{"formula": "amorphous Ga-Zn oxide (Ga:Zn = 1:1)", "case": "Ga atom (bonded to 4 O; 3.22 Å from the defect) at an O vacancy holding one H (charge -1; as H on metal; the missing O was bonded to 1 Ga and 3 Zn; nearest metals Zn at 1.7 Å, Zn at 1.9 Å, Ga at 2.2 Å, Zn at 2.6 Å and Ga at 3.2 Å)", "xc": "LAK on r2SCAN geometries", "remark": "such values missed their lab check; a learned potential made the glass; metals trap two of the electrons", "NQCC C_Q for Ga-71 [MHz]": 15.5}
{"formula": "amorphous In-Zn oxide (In:Zn = 1:5)", "case": "O atom (neighbours Zn at 1.92 Å (which has 4 O), Zn at 1.95 Å (3 O), Zn at 2.04 Å (4 O), Zn at 2.08 Å (4 O); 3.32 Å from the defect) at an O vacancy (charge 0; the missing O was bonded to 1 In and 3 Zn; nearest metals Zn at 1.7 Å, In at 1.8 Å, Zn at 2.1 Å, Zn at 2.2 Å and Zn at 3.2 Å), 1 eV broadening, energy scale calibrated to ZnO's measured peak", "xc": "r2SCAN with half a core hole", "remark": "such values missed their lab check; a learned potential made the glass; includes a lasting rearrangement of the glass", "oxygen K-edge XAS onset (0.25 Mb cross-section threshold) [eV]": 531.34, "normalized first moment of the O K-edge XAS spectrum over 528–548 eV [eV]": 538.70, "X-ray absorption peak energy Ep (O K edge, 1st of 2 peaks) [eV]": 536.4, "energy of the 2nd of 2 peaks in the O K-edge XANES [eV]": 542.6}
{"formula": "cubic rhodium aluminide", "sg": "Pm-3m", "case": "S_i, most stable site, S next to 2 Al and 4 Rh, S taken from H2S with release of H2", "xc": "RPBE on rescaled r2SCAN geometries", "remark": "not checked against measurements; the small cell strains the interstitial, raising its energy", "solution energy without ZPE correction [eV]": 5.46, "solution energy including r2SCAN zero-point energy [eV]": 5.41}
{"formula": "α-In2Se3-type monolayer of AlInSeTe2 with Te-Al-Se-In-Te stacking from the bottom", "case": "the polar form is the one with its fourfold metal below, uniform polarization reversal at fixed lattice, starting with the fourfold metal below and sixfold above, s is the path length over all atoms", "xc": "r2SCAN+rVV10", "remark": "not checked against measurements", "energy relative to the initial state at s = 0.36 Å [meV per 5-atom cell]": 8.9, "energy relative to the initial state at s = 0.7 Å [meV per 5-atom cell]": 32.3, "energy relative to the initial state at s = 1.05 Å [meV per 5-atom cell]": 66.8, "energy relative to the initial state at s = 1.4 Å [meV per 5-atom cell]": 107.6, "energy relative to the initial state at s = 1.74 Å [meV per 5-atom cell]": 151.3, "energy relative to the initial state at s = 2.1 Å [meV per 5-atom cell]": 198.3}